Relaxed structures from a DFT study of an O vacancy near the interface of SiO2 on Si(111)

They can include metastable forms and reference structures, such as a clean host or a free molecule. Learned potentials proposed many of the starting structures, and made any amorphous part.

A periodic cell (H6O84Si182, charge +1, net moment 1 μB), relaxed in r2SCAN:
272
Lattice="11.5491 0 0 0 13.3358 0 -0.2515 0.7446 30.4363" pbc="T T T"
Si 9.514 3.595 0.537
Si 7.582 0.177 0.597
Si 5.603 10.328 0.608
Si 9.59 10.263 0.613
Si 11.442 0.281 0.677
Si 1.93 3.446 0.75
Si 0.01 6.879 0.703
Si 3.728 6.915 0.723
Si 1.841 10.271 0.688
Si 3.761 0.383 0.776
Si 5.654 3.59 0.805
Si 7.601 6.833 0.8
Si 7.591 9.161 1.288
Si 7.624 2.439 1.372
Si 11.438 2.501 1.442
Si 1.84 12.509 1.437
Si 9.532 12.472 1.436
Si 1.877 5.713 1.493
Si 9.594 5.787 1.458
Si 11.483 9.126 1.452
Si 3.754 9.152 1.471
Si 5.658 12.504 1.479
Si 5.647 5.811 1.562
Si 3.807 2.496 1.752
Si 7.609 9.159 3.704
Si 7.629 2.463 3.765
Si 11.454 2.494 3.815
Si 1.856 5.777 3.849
Si 9.57 5.799 3.815
Si 11.466 9.14 3.807
Si 3.769 9.155 3.825
Si 1.837 12.496 3.806
Si 5.678 12.491 3.836
Si 9.535 12.482 3.798
Si 5.674 5.823 3.893
Si 3.778 2.488 4.038
Si 9.541 1.367 4.604
Si 7.631 4.694 4.585
Si 11.475 4.699 4.645
Si 1.846 8.026 4.595
Si 9.525 8.043 4.571
Si 5.709 8.066 4.607
Si 3.753 11.38 4.625
Si 7.614 11.36 4.581
Si 11.463 11.372 4.594
Si 1.812 1.364 4.658
Si 5.733 1.361 4.665
Si 3.771 4.726 4.721
Si 7.631 4.713 6.948
Si 9.536 8.048 6.949
Si 1.822 1.368 7.014
Si 5.717 1.368 7.011
Si 9.541 1.376 6.968
Si 3.773 4.725 7.046
Si 11.475 4.713 6.992
Si 1.849 8.041 6.953
Si 5.707 8.064 6.969
Si 3.762 11.383 6.987
Si 7.623 11.367 6.95
Si 11.461 11.378 6.956
Si 7.635 0.246 7.772
Si 3.77 0.272 7.789
Si 11.448 0.253 7.789
Si 1.843 3.601 7.791
Si 5.72 3.605 7.765
Si 9.545 3.604 7.756
Si 7.621 6.937 7.765
Si 11.472 6.948 7.755
Si 3.779 6.958 7.774
Si 1.831 10.261 7.754
Si 5.699 10.281 7.771
Si 9.546 10.267 7.765
Si 7.626 0.255 10.124
Si 11.445 0.26 10.149
Si 1.848 3.613 10.138
Si 5.727 3.615 10.11
Si 9.549 3.621 10.106
Si 7.622 6.95 10.136
Si -0.062 6.955 10.119
Si 3.781 6.953 10.123
Si 1.826 10.26 10.113
Si 5.702 10.284 10.132
Si 9.551 10.278 10.137
Si 3.768 0.281 10.158
Si -0.089 2.502 10.895
Si 3.799 2.535 10.902
Si 7.645 2.483 10.89
Si 1.865 5.839 10.925
Si 5.693 5.828 10.925
Si 9.566 5.852 10.897
Si 3.766 9.176 10.895
Si 7.631 9.179 10.933
Si 1.831 12.476 10.906
Si 5.701 12.501 10.942
Si -0.088 9.159 10.965
Si 9.524 12.492 10.972
Si -0.08 2.513 13.237
Si 7.662 2.487 13.235
Si 9.586 5.868 13.248
Si 3.762 9.178 13.237
Si 3.816 2.572 13.251
Si 1.882 5.844 13.291
Si 5.689 5.825 13.289
Si -0.098 9.156 13.349
Si 7.637 9.191 13.299
Si 1.818 12.464 13.256
Si 5.694 12.51 13.306
Si 9.496 12.509 13.346
Si 1.889 1.397 13.862
Si 7.673 4.723 13.944
Si 5.719 1.429 14.031
Si -0.05 4.732 14.041
Si 5.695 8.073 13.988
Si 9.575 1.416 14.118
Si 1.876 8.061 14.093
Si 3.762 11.382 14.054
Si 11.416 11.394 14.111
Si 3.775 4.76 14.217
Si 9.514 8.05 14.174
Si 7.579 11.385 14.2
Si 1.929 1.38 16.145
Si 7.706 4.691 16.254
Si 5.698 8.083 16.31
Si 5.716 1.443 16.37
Si -0.013 4.753 16.389
Si 3.722 11.373 16.404
Si 9.605 1.447 16.503
Si 1.896 8.071 16.455
Si 11.334 11.389 16.477
Si 9.481 7.997 16.581
Si 7.517 11.38 16.617
Si 3.783 4.779 16.674
Si 1.744 10.316 17.134
Si 3.803 13.618 17.05
Si 0.063 13.658 17.078
Si 1.825 3.492 17.177
Si 5.82 3.669 17.166
Si 7.467 6.822 17.18
Si -0.03 6.967 17.204
Si 7.62 13.69 17.184
Si 9.631 3.713 17.261
Si 5.547 10.199 17.331
Si 3.879 7.104 17.397
Si 9.424 10.218 17.393
H 3.773 13.656 18.529
O 0.513 0.509 18.657
O 6.951 6.48 18.729
O 7.471 0.596 18.803
O 1.533 3.036 18.751
O 6.203 3.874 18.764
O 1.615 10.361 18.762
O 9.758 3.928 18.9
O 4.19 7.509 18.993
O 5.264 9.914 18.952
O 9.331 10.06 19.043
Si 0.177 6.859 19.534
Si 1.195 1.67 19.561
Si 6.602 5.175 19.658
H 1.229 5.885 19.903
Si 4.551 8.812 19.948
O 10.262 6.306 20.059
O 0.586 8.329 20.145
O 2.53 1.077 20.241
Si 9.552 4.844 20.24
Si 1.592 9.612 20.188
Si 8.056 13.448 20.215
O 7.864 11.846 20.317
O 9.615 13.816 20.339
O 7.958 4.912 20.493
Si 8.791 10.529 20.503
O 5.329 5.381 20.641
O 3.119 9.251 20.552
O 0.158 1.962 20.755
O 5.483 8.675 21.29
O 7.908 9.438 21.293
O 1.105 10.693 21.268
O 7.32 0.888 21.4
O 10.043 10.844 21.442
Si 10.674 0.938 21.466
O 4.768 1.24 21.479
O 10.19 4.203 21.557
Si 3.184 1.395 21.674
O -0.108 12.962 22.001
O 2.785 2.898 22.142
Si -0.122 11.349 22.064
Si 6.032 0.749 22.342
Si 5.22 5.456 22.254
Si 6.626 9.329 22.301
O 1.397 6.706 22.591
O 10.023 1.817 22.666
O 6.63 6.114 22.664
O 3.955 6.357 22.743
O 5.835 12.55 22.765
O 2.656 13.702 22.816
Si 10.486 3.368 22.896
O 5.233 3.99 22.947
H 0.608 7.099 22.97
O 0.486 3.395 23.248
Si 2.049 3.325 23.531
O 6.243 1.668 23.644
Si 2.579 6.263 23.613
O 7.027 8.402 23.608
O -0.03 10.851 23.585
Si 6.155 11.262 23.684
Si 6.972 6.845 24.045
Si 5.929 3.164 24.147
O 2.522 4.734 24.101
O 9.783 4.047 24.165
Si 2.317 0.633 24.386
O 4.857 10.978 24.623
O 2.396 2.218 24.653
O 7.282 3.836 24.697
O 8.351 6.239 24.659
O 7.358 11.659 24.747
O 0.808 13.53 24.697
O 2.327 10.833 24.862
H 9.913 13.019 24.891
O 2.395 7.096 25
Si 0.745 10.548 24.96
Si 8.613 4.673 25.052
O 5.743 6.47 25.061
O 0.604 8.982 25.274
O 3.41 13.176 25.275
O 4.91 3.065 25.388
Si 3.617 11.579 25.464
Si 11.16 13.004 25.652
Si 1.485 7.891 26.072
O 0.082 11.501 26.09
Si 7.548 11.88 26.347
O 8.995 4.574 26.621
Si 5.746 6.236 26.668
O 8.96 11.23 26.827
O 7.491 13.439 26.787
O 0.354 7.087 26.937
Si 5.114 3.298 26.964
O 10.991 13.935 26.951
O 5.93 4.697 27.133
O 7.01 7.123 27.106
O 3.82 11.334 27.055
O 2.487 8.549 27.166
O 6.397 11.104 27.15
O 4.361 6.724 27.31
O 5.922 2.07 27.619
O 3.687 3.395 27.689
O 8.501 2.297 27.811
O 10.916 3.137 27.772
O 10.651 9.336 27.777
Si 7.285 1.262 27.897
O 1.591 1.818 27.868
Si 9.383 3.638 27.879
Si 5.052 10.756 27.933
Si -0.005 1.663 28.013
O 9.458 7.019 28.037
Si 10.907 7.743 28.041
Si 3.751 8.025 28.027
O 4.896 9.157 28.076
Si 9.341 10.257 28.059
Si 7.973 7.622 28.269
O 8.105 9.231 28.313
Si 2.689 2.657 28.702
O 9.184 4.373 29.317
O 9.516 11.135 29.408
O 5.112 11.356 29.432
O 7.248 14.001 29.404
O 11.147 1.093 29.474
O -0.004 7.557 29.511
O 3.32 7.635 29.525
O 3.489 1.572 29.619
O 1.946 3.805 29.595
O 7.276 7.164 29.641
H 1.6 10.997 29.632
H 5.232 4.352 29.763

A periodic cell (H6O84Si182), relaxed in r2SCAN:
272
Lattice="11.5491 0 0 0 13.3358 0 -0.2515 0.7446 30.4363" pbc="T T T"
Si 9.516 3.595 0.542
Si 7.584 0.179 0.604
Si 5.607 10.327 0.614
Si 9.591 10.264 0.619
Si 11.444 0.282 0.684
Si 0.01 6.881 0.708
Si 3.73 6.916 0.73
Si 1.843 10.272 0.694
Si 3.765 0.383 0.782
Si 1.931 3.45 0.756
Si 5.654 3.589 0.811
Si 7.601 6.834 0.805
Si 7.588 9.16 1.288
Si 7.622 2.439 1.374
Si 11.436 2.501 1.442
Si 1.839 12.51 1.437
Si 9.53 12.472 1.437
Si 1.873 5.715 1.492
Si 9.589 5.787 1.457
Si 11.481 9.127 1.452
Si 3.753 9.151 1.472
Si 5.657 12.503 1.479
Si 5.645 5.811 1.563
Si 3.801 2.494 1.755
Si 7.611 9.159 3.708
Si 7.631 2.464 3.77
Si 11.456 2.494 3.818
Si 9.572 5.799 3.818
Si 11.468 9.141 3.81
Si 3.771 9.156 3.829
Si 1.839 12.496 3.809
Si 5.681 12.491 3.838
Si 9.537 12.482 3.801
Si 1.858 5.777 3.851
Si 5.676 5.823 3.896
Si 3.78 2.488 4.042
Si 9.54 1.367 4.603
Si 7.629 4.694 4.584
Si 11.473 4.698 4.644
Si 1.844 8.025 4.593
Si 9.524 8.042 4.569
Si 5.707 8.065 4.606
Si 3.753 11.38 4.624
Si 7.613 11.36 4.58
Si 11.462 11.371 4.593
Si 1.811 1.364 4.657
Si 5.731 1.361 4.665
Si 3.769 4.724 4.72
Si 7.632 4.713 6.95
Si 9.538 8.049 6.95
Si 1.824 1.369 7.014
Si 5.72 1.367 7.012
Si 9.543 1.376 6.969
Si 3.775 4.725 7.047
Si 11.476 4.713 6.993
Si 1.85 8.041 6.954
Si 5.708 8.064 6.97
Si 3.764 11.384 6.988
Si 7.625 11.367 6.952
Si 11.463 11.378 6.958
Si 7.634 0.245 7.77
Si 3.768 0.272 7.787
Si 11.447 0.253 7.787
Si 1.841 3.601 7.789
Si 5.718 3.604 7.763
Si 9.544 3.604 7.753
Si 7.619 6.937 7.762
Si 11.471 6.947 7.752
Si 3.777 6.957 7.772
Si 1.83 10.261 7.751
Si 5.698 10.28 7.769
Si 9.545 10.266 7.763
Si 7.627 0.255 10.124
Si 11.447 0.261 10.148
Si 1.85 3.613 10.137
Si 5.728 3.615 10.11
Si 9.55 3.621 10.105
Si 7.623 6.95 10.135
Si -0.061 6.955 10.118
Si 3.782 6.953 10.123
Si 1.828 10.26 10.111
Si 5.703 10.285 10.131
Si 9.553 10.278 10.136
Si 3.77 0.281 10.158
Si -0.091 2.501 10.892
Si 3.797 2.534 10.898
Si 7.644 2.482 10.886
Si 1.863 5.838 10.921
Si 5.691 5.827 10.92
Si 9.564 5.851 10.893
Si 3.764 9.175 10.891
Si 7.629 9.178 10.929
Si 1.83 12.475 10.901
Si 5.699 12.5 10.937
Si -0.089 9.159 10.96
Si 9.523 12.491 10.967
Si -0.079 2.513 13.236
Si 7.663 2.488 13.233
Si 3.816 2.571 13.249
Si 9.586 5.868 13.247
Si 3.763 9.178 13.236
Si 1.882 5.844 13.29
Si 5.69 5.825 13.286
Si -0.096 9.157 13.347
Si 7.637 9.191 13.297
Si 1.82 12.465 13.253
Si 5.695 12.511 13.304
Si 9.498 12.509 13.344
Si 1.886 1.396 13.857
Si 7.67 4.722 13.939
Si 5.717 1.428 14.023
Si -0.052 4.731 14.037
Si 5.692 8.072 13.983
Si 3.76 11.381 14.049
Si 9.571 1.415 14.113
Si 1.873 8.06 14.087
Si 11.414 11.393 14.103
Si 3.773 4.759 14.209
Si 9.512 8.049 14.166
Si 7.577 11.384 14.192
Si 1.93 1.382 16.141
Si 7.707 4.693 16.252
Si 5.7 8.084 16.308
Si 5.719 1.443 16.364
Si -0.012 4.752 16.387
Si 3.723 11.373 16.401
Si 9.607 1.447 16.501
Si 1.9 8.073 16.452
Si 11.338 11.391 16.472
Si 9.482 7.999 16.576
Si 7.519 11.38 16.611
Si 3.786 4.779 16.67
Si 3.802 13.619 17.041
Si 1.741 10.315 17.126
Si 0.059 13.658 17.07
Si 1.824 3.492 17.17
Si 5.817 3.668 17.158
Si 7.466 6.822 17.173
Si -0.032 6.968 17.194
Si 7.617 13.688 17.176
Si 9.627 3.711 17.253
Si 5.546 10.199 17.321
Si 3.877 7.102 17.389
Si 9.422 10.219 17.383
H 3.771 13.66 18.52
O 0.511 0.507 18.654
O 1.534 3.035 18.748
O 6.952 6.481 18.727
O 7.466 0.589 18.8
O 6.2 3.873 18.761
O 1.61 10.36 18.759
O 9.756 3.927 18.896
O 5.266 9.914 18.949
O 4.189 7.507 18.989
O 9.328 10.063 19.039
Si 0.173 6.859 19.522
Si 1.195 1.668 19.552
Si 6.602 5.174 19.65
H 1.222 5.883 19.896
Si 4.55 8.812 19.938
O 10.259 6.306 20.057
O 0.587 8.325 20.145
O 2.529 1.077 20.24
Si 9.549 4.844 20.232
Si 1.592 9.609 20.18
Si 8.053 13.447 20.209
O 7.866 11.846 20.328
O 9.612 13.818 20.335
O 7.955 4.91 20.491
O 3.12 9.252 20.547
Si 8.792 10.526 20.497
O 5.33 5.38 20.64
O 0.161 1.959 20.753
O 5.481 8.675 21.287
O 7.908 9.437 21.292
O 1.107 10.688 21.267
O 7.319 0.888 21.397
O 10.046 10.832 21.44
Si 10.675 0.936 21.459
O 4.767 1.241 21.482
O 10.188 4.202 21.551
Si 3.182 1.395 21.671
O -0.112 12.958 21.995
O 2.784 2.899 22.142
Si -0.122 11.344 22.059
Si 6.033 0.751 22.341
Si 5.222 5.455 22.251
Si 6.623 9.328 22.295
O 1.399 6.701 22.59
O 10.025 1.815 22.662
O 6.631 6.113 22.665
O 3.957 6.354 22.745
O 5.835 12.553 22.768
O 2.655 13.703 22.815
Si 10.484 3.368 22.889
O 5.235 3.99 22.947
H 0.613 7.107 22.961
O 0.484 3.398 23.246
Si 2.046 3.325 23.529
O 6.246 1.67 23.642
Si 2.58 6.261 23.614
O 7.024 8.403 23.606
O -0.029 10.851 23.583
Si 6.157 11.262 23.683
Si 6.971 6.846 24.045
Si 5.93 3.165 24.148
O 2.522 4.732 24.102
O 9.779 4.045 24.159
Si 2.317 0.633 24.385
O 4.856 10.979 24.621
O 2.392 2.217 24.651
O 7.281 3.838 24.699
O 8.352 6.239 24.656
O 7.359 11.659 24.747
O 0.809 13.527 24.696
O 2.327 10.836 24.861
H 9.915 13.021 24.893
O 2.393 7.095 24.999
Si 0.746 10.549 24.958
Si 8.614 4.674 25.052
O 5.744 6.471 25.062
O 0.608 8.982 25.27
O 3.411 13.177 25.273
O 4.909 3.064 25.387
Si 3.618 11.58 25.464
Si 11.161 13.005 25.655
Si 1.484 7.891 26.073
O 0.081 11.499 26.088
Si 7.547 11.88 26.349
O 9.001 4.576 26.618
Si 5.747 6.235 26.67
O 8.959 11.229 26.827
O 7.49 13.438 26.788
O 0.351 7.089 26.936
Si 5.112 3.296 26.965
O 10.996 13.935 26.952
O 5.928 4.696 27.13
O 7.013 7.119 27.105
O 6.394 11.103 27.146
O 3.821 11.335 27.055
O 2.487 8.547 27.166
O 4.361 6.724 27.307
O 5.92 2.067 27.615
O 3.684 3.393 27.687
O 8.498 2.3 27.798
O 10.915 3.136 27.769
O 10.649 9.336 27.773
Si 7.286 1.262 27.9
O 1.592 1.821 27.871
Si 9.383 3.639 27.88
Si 5.052 10.756 27.937
Si -0.003 1.663 28.02
O 9.458 7.02 28.038
Si 10.906 7.744 28.045
Si 3.751 8.024 28.031
O 4.895 9.156 28.069
Si 9.34 10.257 28.062
Si 7.972 7.621 28.272
O 8.103 9.23 28.306
Si 2.69 2.658 28.71
O 9.181 4.37 29.317
O 9.512 11.134 29.409
O 5.113 11.354 29.432
O 7.253 14.006 29.404
O 11.145 1.093 29.476
O -0.004 7.559 29.511
O 3.322 7.635 29.526
O 3.491 1.572 29.62
O 1.947 3.809 29.596
O 7.272 7.166 29.641
H 1.604 10.996 29.637
H 5.231 4.352 29.768

A periodic cell (H6O84Si182, charge +2), relaxed in HSE06:
272
Lattice="11.5491 0 0 0 13.3358 0 -0.2515 0.7446 30.4363" pbc="T T T"
Si 9.582 3.665 0.572
Si 7.597 0.27 0.715
Si 11.451 0.314 0.703
Si 1.861 10.303 0.741
Si 9.604 10.283 0.727
Si 3.783 0.425 0.786
Si 1.966 3.488 0.767
Si 5.685 3.621 0.839
Si 0.036 6.923 0.77
Si 7.619 6.87 0.826
Si 3.775 6.965 0.758
Si 5.626 10.36 0.76
Si 7.671 2.521 1.427
Si 7.604 9.178 1.374
Si 1.856 12.549 1.443
Si 11.474 2.533 1.462
Si 1.911 5.75 1.502
Si 9.61 5.837 1.498
Si 3.756 9.18 1.548
Si 11.509 9.159 1.522
Si 9.542 12.51 1.478
Si 5.668 12.56 1.54
Si 5.671 5.838 1.587
Si 3.828 2.526 1.767
Si 7.652 2.5 3.81
Si 11.471 2.509 3.835
Si 7.618 9.167 3.772
Si 1.847 12.517 3.817
Si 9.544 12.502 3.835
Si 1.877 5.792 3.864
Si 5.688 5.837 3.92
Si 9.581 5.821 3.853
Si 3.772 9.167 3.889
Si 11.481 9.156 3.865
Si 5.683 12.517 3.885
Si 3.791 2.502 4.055
Si 9.554 1.385 4.623
Si 7.64 4.717 4.617
Si 1.85 8.027 4.63
Si 5.709 8.07 4.642
Si 9.535 8.055 4.608
Si 3.752 11.398 4.645
Si 7.617 11.378 4.603
Si 11.473 11.392 4.609
Si 1.823 1.377 4.666
Si 5.744 1.386 4.683
Si 3.78 4.733 4.732
Si 11.488 4.711 4.651
Si 1.825 1.364 7.019
Si 5.72 1.367 7.023
Si 9.545 1.374 6.981
Si 7.632 4.711 6.971
Si 11.478 4.706 7
Si 1.846 8.03 6.978
Si 9.537 8.043 6.975
Si 5.704 8.056 6.995
Si 3.757 11.382 7.001
Si 7.621 11.365 6.964
Si 11.464 11.379 6.965
Si 3.774 4.716 7.057
Si 1.824 10.253 7.749
Si 7.633 0.241 7.769
Si 11.447 0.249 7.786
Si 3.767 0.267 7.786
Si 1.84 3.589 7.79
Si 5.716 3.596 7.768
Si 9.544 3.596 7.758
Si 3.773 6.944 7.779
Si 7.617 6.928 7.771
Si 11.466 6.932 7.76
Si 5.692 10.275 7.769
Si 9.544 10.264 7.758
Si 3.759 0.255 10.148
Si 1.838 3.58 10.136
Si 5.716 3.583 10.108
Si 9.538 3.592 10.106
Si -0.076 6.923 10.116
Si 3.766 6.923 10.12
Si 7.61 6.918 10.131
Si 1.812 10.237 10.099
Si 5.689 10.262 10.123
Si 9.541 10.258 10.12
Si 7.616 13.567 10.117
Si 11.437 13.573 10.139
Si 3.787 2.499 10.89
Si 7.63 2.451 10.881
Si 11.443 2.47 10.885
Si 1.846 5.803 10.904
Si 5.675 5.793 10.9
Si 9.548 5.819 10.885
Si 3.748 9.148 10.864
Si 7.618 9.147 10.893
Si 11.443 9.131 10.93
Si 1.817 12.449 10.88
Si 5.687 12.476 10.922
Si 9.512 12.466 10.947
Si 7.638 2.435 13.226
Si -0.108 2.459 13.226
Si 3.801 2.511 13.236
Si 9.561 5.816 13.231
Si 3.735 9.135 13.199
Si 7.618 9.134 13.245
Si 1.798 12.423 13.225
Si 1.852 5.79 13.262
Si 5.66 5.771 13.254
Si 11.424 9.115 13.302
Si 5.675 12.469 13.283
Si 9.48 12.465 13.315
Si 1.862 1.349 13.834
Si 7.637 4.672 13.906
Si 5.668 8.021 13.91
Si 5.7 1.374 14.034
Si -0.08 4.676 14.011
Si 1.836 8.012 14.021
Si 3.736 11.337 14.004
Si 9.542 1.358 14.108
Si 9.491 8.002 14.121
Si 7.561 11.319 14.122
Si 11.394 11.345 14.06
Si 3.742 4.698 14.165
Si 1.897 1.312 16.115
Si 7.656 4.631 16.215
Si 5.655 8.005 16.221
Si 3.689 11.318 16.346
Si 5.7 1.365 16.388
Si -0.057 4.672 16.357
Si 1.839 8.009 16.369
Si 11.319 11.327 16.422
Si 9.563 1.364 16.503
Si 9.455 7.938 16.523
Si 7.499 11.273 16.517
Si 3.733 4.687 16.605
Si 0.032 13.584 17.041
Si 3.764 13.551 17.025
Si 1.772 3.412 17.146
Si 5.769 3.609 17.132
Si 7.435 6.777 17.095
Si -0.071 6.889 17.147
Si 1.718 10.243 17.069
Si 9.567 3.642 17.202
Si 3.806 7.007 17.236
Si 5.511 10.122 17.213
Si 7.588 13.542 17.152
Si 9.416 10.154 17.32
H 3.708 13.567 18.505
O 0.507 13.743 18.628
O 1.476 2.958 18.735
O 6.936 6.473 18.679
O 1.601 10.273 18.709
O 6.122 3.862 18.754
O 7.441 13.534 18.802
O 9.646 3.884 18.851
O 4.075 7.415 18.853
O 5.224 9.821 18.851
O 9.359 10.036 18.997
Si 1.154 1.583 19.519
Si 0.144 6.783 19.469
Si 6.578 5.168 19.575
Si 4.462 8.709 19.754
H 1.181 5.804 19.874
O 10.233 6.24 20.038
O 0.571 8.242 20.102
Si 1.571 9.524 20.119
Si 9.493 4.796 20.177
Si 8.042 13.161 20.219
O 2.497 1.057 20.257
O 9.572 13.617 20.347
O 7.899 4.932 20.482
O 3.109 9.174 20.493
Si 8.826 10.267 20.488
O 7.857 11.573 20.547
O 5.335 5.468 20.609
O 0.109 1.812 20.729
O 5.45 8.436 21.07
O 7.998 8.955 21.071
O 1.076 10.592 21.218
O 7.309 0.709 21.347
Si 10.63 0.8 21.446
O 4.755 1.22 21.435
O 10.094 4.097 21.484
O 10.023 10.51 21.528
Si 3.169 1.402 21.657
Si 6.799 8.308 21.892
Si -0.155 11.183 22.047
O 11.332 12.794 22.001
O 2.88 2.921 22.15
Si 5.23 5.635 22.184
Si 6.048 0.851 22.271
O 6.634 6.618 22.465
O 10.028 1.734 22.646
O 1.44 6.848 22.6
Si 10.476 3.302 22.811
O 3.99 6.461 22.783
H 0.699 7.347 22.941
O 5.81 12.678 22.933
O 2.683 13.745 22.851
O 5.531 4.291 22.986
O 0.492 3.394 23.092
O 6.311 1.838 23.503
Si 2.031 3.365 23.468
O 7.063 8.592 23.523
Si 2.576 6.339 23.623
O 0.034 10.757 23.581
O 2.502 4.785 24
O 9.817 4.032 24.091
Si 7.056 7.031 24.094
Si 6.035 3.291 24.152
Si 6.038 11.94 24.272
Si 2.27 0.703 24.395
O 8.402 6.263 24.503
O 2.322 2.287 24.636
O 0.786 13.536 24.682
O 7.375 3.864 24.804
O 4.846 11.153 24.88
H 9.895 13.065 24.913
Si 8.726 4.71 25.032
O 5.826 6.583 25.016
O 2.413 7.095 25.047
Si 0.737 10.538 24.995
O 2.328 10.868 24.998
O 7.411 11.998 25.001
O 4.937 3.117 25.307
O 0.636 8.975 25.311
O 3.353 13.272 25.343
Si 3.49 11.702 25.686
Si 11.146 13.035 25.666
Si 1.515 7.9 26.131
O 0.042 11.517 26.07
O 9.161 4.718 26.579
Si 5.786 6.306 26.654
Si 7.646 12.084 26.663
Si 5.072 3.349 26.913
O 0.391 7.112 27.002
O 9.014 11.327 26.968
O 7.655 13.636 26.98
O 11.021 13.959 26.961
O 5.88 4.755 27.05
O 7.096 7.122 27.074
O 2.521 8.598 27.186
O 3.783 11.507 27.244
O 4.424 6.851 27.262
O 6.376 11.361 27.287
O 5.884 2.126 27.557
O 3.644 3.415 27.62
O 10.922 3.149 27.745
O 10.691 9.373 27.812
O 1.595 1.838 27.909
O 8.402 2.6 27.862
Si 9.458 3.799 27.903
Si 7.285 1.488 28.023
Si 0.001 1.688 28.048
Si 3.811 8.122 28.039
O 4.934 9.28 27.976
O 9.492 7.079 28.062
Si 10.947 7.78 28.107
Si 5.05 10.878 28.065
O 8.115 9.274 28.236
Si 9.389 10.271 28.152
Si 8.005 7.665 28.283
Si 2.701 2.695 28.72
O 9.328 4.528 29.337
O 7.225 0.889 29.498
O 11.115 1.128 29.488
O 3.45 7.738 29.537
O 9.52 11.102 29.508
O 3.53 1.626 29.617
O 1.982 3.857 29.597
O 7.281 7.251 29.639
O 0.016 7.608 29.566
O 5.116 11.363 29.569
H 1.621 10.989 29.685
H 5.283 4.369 29.792
